{"compound": "Cu4Hg2SSeSn2Te6", "space_group": "Cm", "method": "HSE06", "remark": "doubtful: it includes the strain energy of another functional's geometry", "energy of mixing from Cu2HgSnSeTe3 and Cu2HgSnSTe3 in the Cm structure [meV/atom]": 0.762}